Q: What does r2SCAN+rVV10 give for Pmc21 InGaN2(010) [wurtzite (10-10)] on Pna21 MgGeN2(010)?
A: The work of separation is 1.84 J/m², the shortest interatomic distance across the interface is 1.88 Å and the dipole potential step across the interface is -0.0231 eV.

Q: What does r2SCAN+rVV10 with HSE06 band edges give for Pnma BaI2(100) on Pm-3m LaAlO3(100)?
A: The valence band discontinuity ΔEv (positive if higher in BaI2) is 0.591 eV and the conduction band discontinuity ΔEc (positive if higher in BaI2) is -0.381 eV.

Q: What does r2SCAN+rVV10 give for Li3NbO4(110) [I-43m]/Cu2O(110) [Pn-3m]?
A: The work of separation is 1.12 J/m², the shortest interatomic distance across the interface is 1.82 Å and the dipole potential step across the interface is -1.00 eV.

Q: What does r²SCAN give for YCoC [P42/mmc]?
A: The ρ is 5.79 g/cm³, the formation energy with respect to competing phases is -42 meV per atom, the atomization energy per atom is 5.86 eV per atom and the N(EF) is 0.33 per eV per atom.

Q: What does r2SCAN+rVV10 with HSE06 band edges give for Fm-3m Au(110) on P-62m CaAgP(10-10) (remark: this method failed a lab check: a barrier's change between two metals on one substrate)?
A: The Schottky barrier Φn is 0.322 eV and the Schottky barrier Φp is -0.180 eV.

Q: What does PBEsol give for Ag4Cd3Sn [Pmma] (compare: mixture)?
A: The PBEsol equilibrium volume is 18.76 Å^3/atom and the PBEsol formation enthalpy ΔHf at 0 K is -0.042 eV per atom.

Task: estimate the r2SCAN+rVV10 with HSE06 band edges result for a film of Ti(0001) [P63/mmc] on BPO4(100) [I-4] (remark: this method failed a lab check: a barrier's change between two metals on one substrate).
Answer: Schottky barrier Φn 3.31 eV and Schottky barrier Φp 6.33 eV

Q: What does r2SCAN+rVV10 give for MgTe(10-10) [P63mc]/SnO2(100) [P42/mnm]?
A: The work of separation is 0.856 J/m², the shortest interatomic distance across the interface is 1.97 Å and the dipole potential step across the interface is -0.159 eV.